We ran DFT-LDA on a 2D sheet of Ge2Bi2Te5 and found that its directional harmonic mean hole mass ⟨1/mh*⟩⁻¹ is 0.466 mₑ.
We ran r2SCAN+D3(BJ) on fcc Ar [Fm-3m] (at 2 GPa) (remark: doubtful) and found that its directional harmonic mean hole mass ⟨1/mh*⟩⁻¹ is 1.833 mₑ.
When C5FeSe5 [C2/c] is calculated with DFT-LDA, the directional harmonic mean hole mass ⟨1/mh*⟩⁻¹ is 1.174 mₑ.
We ran rev-vdW-DF2 on boron monoselenide (BSe) [R-3m] and found that its directional harmonic mean hole mass ⟨1/mh*⟩⁻¹ is 0.543 mₑ.
When ordered In0.75Al0.25P0.75As0.25 [P3m1] (under biaxial strain of -2.25% in the (0001) plane, other dimensions fixed) is calculated with TASK, the directional harmonic mean hole mass ⟨1/mh*⟩⁻¹ is 0.284 mₑ.
We ran optB86b-vdW on Mg4CdZnS6 [P2/m] (at 4 GPa) and found that its directional harmonic mean hole mass ⟨1/mh*⟩⁻¹ is 0.738 mₑ.
We ran r²SCAN on wurtz-stannite AgCd2GaS4 (biaxially strained by -4.5% in the (001) plane) and found that its directional harmonic mean hole mass ⟨1/mh*⟩⁻¹ is 0.489 mₑ, its energy relative to the unstrained structure is 30.71 meV/atom and its mean in-plane normal stress in the tension-positive convention is -4.517 GPa.
When sodium chromium telluride (NaCrTe2) [P-3m1] is calculated with GGA-PBEsol (remark: doubtful: the gap is so narrow that the bands may be inverted), the directional harmonic mean hole mass ⟨1/mh*⟩⁻¹ is 0.302 mₑ.
We ran HLE17 on cesium aluminum sulfide (CsAlS2) [C2/c] (uniaxial [010] strain of -2.25%) (remark: doubtful) and found that its directional harmonic mean hole mass ⟨1/mh*⟩⁻¹ is 3.125 mₑ.
When Cs2BaPb2Te4 [C2/m] is calculated with r²SCAN, the directional harmonic mean hole mass ⟨1/mh*⟩⁻¹ is 1.139 mₑ.
When C16H8F6O6S2 [P-1] (external pressure of 1.5 GPa) is calculated with r2SCAN+rVV10 (remark: doubtful), the directional harmonic mean hole mass ⟨1/mh*⟩⁻¹ is 2.494 mₑ.
When cadmium aluminate (CdAl2O4) [P2_1/m] (biaxially strained by +2% in the (001) plane) is calculated with r²SCAN (remark: doubtful), the directional harmonic mean hole mass ⟨1/mh*⟩⁻¹ is 1.931 mₑ and the energy relative to the unstrained structure is 6.600 meV/atom.
We ran GGA-PBEsol on Ga2Al4P3Sb3 [P-4m2] (P-4m2 configuration, 22% heteroatomic pairs) and found that its directional harmonic mean hole mass ⟨1/mh*⟩⁻¹ is 0.183 mₑ.
We ran r²SCAN on KH3NBr [P2_1] (remark: doubtful) and found that its directional harmonic mean hole mass ⟨1/mh*⟩⁻¹ is 5.421 mₑ.
When ZrSi5N8 [I-4] is calculated with GGA-PBEsol (remark: doubtful), the directional harmonic mean hole mass ⟨1/mh*⟩⁻¹ is 1.602 mₑ.
We ran GGA-PBEsol on BaMgAg2V2O8 [P-3] (remark: doubtful) and found that its directional harmonic mean hole mass ⟨1/mh*⟩⁻¹ is 2.157 mₑ.